DFT results

1. AlB₄P₅ (R3m, No. 160): PET-MAD-S 1.6 (machine-learned potential) elastic constant C44 92.61 GPa
2. ordered InGa₀.₅Al₀.₅Se₃ (P6̄m2, No. 187): DFT-PBE volume 25.4 Å³/atom
3. K₂GdNb₅O₁₅ (Cmmm, No. 65): PBE+U lattice constant a 10.50 Å, lattice constant b 15.51 Å, lattice constant c 3.982 Å
4. indium monotelluride, sheet: SevenNet-0 (machine-learned potential) lowest optical phonon at the zone centre (negative if imaginary) 21.27 cm⁻¹